We ran DFT-HSE06 on neutral Cu<sub>i</sub> in Ba<sub>2</sub>ZrGeO<sub>6</sub> [#225] (40-atom cell) and found that its calculated largest eigenvalue gap in the neighborhood of the Fermi level is 4.073 eV and its calculated energy gap between occupied and unoccupied states is 0.000 eV.
When Ge<sub>3</sub>Bi<sub>11</sub>SeTe<sub>21</sub> [#157] is calculated with DFT-r2SCAN, the calculated largest eigenvalue gap in the neighborhood of the Fermi level is 0.207 eV and the calculated energy gap between occupied and unoccupied states is 0.139 eV.
When NbGaF<sub>6</sub> [#149] is calculated with rev-vdW-DF2, the calculated largest eigenvalue gap in the neighborhood of the Fermi level is 3.149 eV and the calculated energy gap between occupied and unoccupied states is 3.149 eV.
We ran RS-DDH on Si<sub>Al</sub> in MnAlF<sub>5</sub> [#63] (1 in 6) (remark: doubtful: the k-mesh, or the interpolation on it, may be too coarse) and found that its calculated largest eigenvalue gap in the neighborhood of the Fermi level is 5.765 eV.
We ran DFT-PBEsol on a neutral O vacancy (site 6 of 6) in Gd5V2O12 [C2] (38-atom cell) and found that its calculated largest eigenvalue gap in the neighborhood of the Fermi level is 0.953 eV and its calculated energy gap between occupied and unoccupied states is 0.077 eV.
When neutral Sr<sub>i</sub> in SrAg<sub>2</sub>Te<sub>2</sub> [#164] (45-atom cell) is calculated with DFT-HSE06, the calculated largest eigenvalue gap in the neighborhood of the Fermi level is 1.326 eV.
We ran DFT-HSE06 on Co<sub>Mg</sub> in akimotoite (magnesium metasilicate) [#148] (1 in 8) and found that its calculated largest eigenvalue gap in the neighborhood of the Fermi level is 4.989 eV, its calculated energy gap between occupied and unoccupied states is 4.989 eV, its total magnetization of the cell is 3 Bohr magnetons and its largest on-site spin moment is 2.652 Bohr magnetons. Measurements on undoped MgSiO3 (enstatite, Pbca) find a band gap of 8.8 eV (300 K, normal-incidence specular reflectance).
When Be<sub>Cu</sub> in chalcopyrite copper indium sulfide (1 in 8) is calculated with DFT-HSE06, the calculated largest eigenvalue gap in the neighborhood of the Fermi level is 1.176 eV and the calculated energy gap between occupied and unoccupied states is 0.000 eV. In experiments on undoped CuInS2 (chalcopyrite, I-42d), the band gap is 1.53 eV.
When Be<sub>4</sub>CdZn<sub>3</sub>Te<sub>8</sub> [#156] is calculated with DD-r2SCANH, the calculated largest eigenvalue gap in the neighborhood of the Fermi level is 2.439 eV and the calculated energy gap between occupied and unoccupied states is 2.439 eV.
We ran DFT-HSE06 on P<sub>Sb</sub> (site 2 of 4) in CdAl<sub>4</sub>Sb<sub>4</sub>S [#8] (1 in 12) and found that its calculated largest eigenvalue gap in the neighborhood of the Fermi level is 1.404 eV and its calculated energy gap between occupied and unoccupied states is 1.404 eV.
We ran r2SCAN+D3(BJ) on germanium disulfide (GeS<sub>2</sub>) [#137] and found that its calculated largest eigenvalue gap in the neighborhood of the Fermi level is 1.564 eV and its calculated energy gap between occupied and unoccupied states is 1.564 eV. Experiment gives GeS2 (phase not stated) a band gap of 3.4 eV.
We ran PBEsol+SOC on Tl2ZrBr6 [R-3] and found that its calculated largest eigenvalue gap in the neighborhood of the Fermi level is 2.405 eV and its calculated energy gap between occupied and unoccupied states is 2.405 eV.
We ran DFT-PBEsol on P<sub>C</sub> (site 3 of 5) in TiSi<sub>4</sub>C<sub>5</sub> [#8] (6.67% P) (remark: doubtful: the cell isn't fully relaxed) and found that its calculated largest eigenvalue gap in the neighborhood of the Fermi level is 1.226 eV and its calculated energy gap between occupied and unoccupied states is 0.000 eV.
When neutral As<sub>Sb</sub> (site 2 of 2) in Ga<sub>7</sub>P<sub>4</sub>AsSb<sub>2</sub> [#8] (28-atom cell) is calculated with DFT-HSE06, the calculated largest eigenvalue gap in the neighborhood of the Fermi level is 1.189 eV and the calculated energy gap between occupied and unoccupied states is 1.189 eV.
When Br substituting for F (site 1 of 3) in a sheet of In3SeF7 (1 in 21) is calculated with DFT (LDA), the calculated largest eigenvalue gap in the neighborhood of the Fermi level is 3.004 eV and the calculated energy gap between occupied and unoccupied states is 3.004 eV.
When neutral V<sub>O</sub> (site 1 of 5) in LaBSiO<sub>5</sub> [#144] (24-atom cell) is calculated with DFT-r2SCAN, the calculated largest eigenvalue gap in the neighborhood of the Fermi level is 3.572 eV and the calculated energy gap between occupied and unoccupied states is 3.572 eV.